DFT results

| formula | symmetry | method | hole mass (harmonic mean over directions) [m_e] | shear modulus (Hill average) [GPa] | Young's modulus (Hill average) [GPa] | elastic constant C11 [GPa] | elastic constant C12 [GPa] |
|---|---|---|---|---|---|---|---|
| BaCdCO$_3$F$_2$ | P6$_3$/m | PBEsol | 2.413 | 26.95 | 70.65 | 125.5 | 74.41 |